An ordered monolayer of the carboxylic acid C7HF5O2 (R-COOH → RCOO* + ½ H2, R = pentafluorophenyl) on (111) face of bare platinum (3.75 molecules/nm², 2 per cell) was studied in optB88-vdW on rev-vdW-DF2 geometries (remark: this kind of calculation missed its lab check; such changes were mostly too negative; noisy by about 0.05 eV), where its change in work function on coating equals -0.30 eV.